Computed values

Task: estimate the DFT (LDA) result for tetragonal MgCdTe2 in P4/mmm, no. 123.
Answer: lattice constant a 4.173 Å, lattice constant c 5.909 Å, density 6.324 g/cm³, mean distance to the nearest neighbour 2.951 Å, shortest distance from Mg to its first shell of neighbours 2.951 Å and longest distance from Mg to its first shell of neighbours 2.955 Å

As measured, InN (wurtzite, P63mc) has a density of 6.916 g/cm³ (X-ray density).
Task: estimate the DFT-PBE result for rock-salt InN in Fm-3m.
Answer: lattice constant a 4.711 Å, density 8.186 g/cm³ and mean distance to the nearest neighbour 2.355 Å